Simulation summary

We ran HSE06@PBE on the (10-10) surface of wurtzite GaP in P63mc (13.3 Å film) and found that its electron affinity χ is 3.6 eV. As measured, GaP (F-43m) has an electron affinity of 4 eV (300 K).